Computed values

hydroxylated h-La2O3(0001) with 10.0 OH/nm², reaction O-H* + AlMe3 → O-AlMe2* + CH4 (first ligand exchange), 1.20 nm² slab cell / transition-state theory on r²SCAN+rVV10 (remark: this method missed its lab check on barriers) / log10 of the rate constant in s⁻¹ from the adsorbed state at 100 °C: 3.3 / log10 of the rate constant in s⁻¹ from the adsorbed state at 200 °C: 5.2 / log10 of the rate constant in s⁻¹ from the adsorbed state at 300 °C: 6.5 / log10 of the rate constant in s⁻¹ from the adsorbed state at 400 °C: 7.3
amorphous Ga-Zn oxide (Ga:Zn = 1:1), O atom (bonded to 3 Ga; 2.64 Å from the defect) at an O vacancy holding one H (charge +1; as H on metal; the missing O was bonded to 2 Ga and 1 Zn; nearest metals Ga at 1.8 Å, Zn at 2.0 Å, Ga at 3.1 Å, Ga at 3.5 Å and Zn at 3.6 Å) / r2SCAN (remark: such values missed their lab check; a learned potential made the glass) / ¹⁷O NMR quadrupolar coupling parameter C_Q: 4.18 MHz / electric-field-gradient (EFG) asymmetry η: 0.33
TaN (tantalum mononitride) [#225], randomly distributed Cl_N substitutional defects, 24% of N sites, equivalent to 12.0 per 100 total lattice sites / r²SCAN on PBEsol geometries (remark: the perfect host distorts too; the lattice partly rebuilt itself on relaxing; a cell changed shape, which a film might not allow; not fully relaxed) / g(E_F), electronic density of states per atom at the Fermi level: 0.32 states/(eV atom)
gas-phase dissociative electron attachment e⁻ + MgCl(NEtMe) → MgCl⁻ + NEtMe / r²SCAN-D4//ωB97X-D3(BJ) (remark: not checked against measurements) / 0 K thermochemical limit for the reaction: 1.28 eV